DFT results

According to harmonic transition-state theory on optB88-vdW//rev-vdW-DF2, SiH2Cl2* → SiHCl2* + H* on Ni/Si-terminated NiSi(111) with 1.9 Me-amd per nm² (1.54 nm² cell, Me-amd: N,N'-dimethylacetamidinate) (remark: the same calculation in rev-vdW-DF2 missed its lab check on clean surfaces' barriers; an adsorbed state may be short-lived; the barrier may be too high, as the path starts above the reactants' lowest state; the layer rearranges into a higher form than its reference, and a lower one may exist; the search may have missed a lower arrangement of the layer; the saddle is mainly another motion than the bond's breaking) has a log10(k_f/s⁻¹) at 200 °C of 6.5, a log10(k_f/s⁻¹) at 300 °C of 7.4 and a log10(k_f/s⁻¹) at 400 °C of 8.1.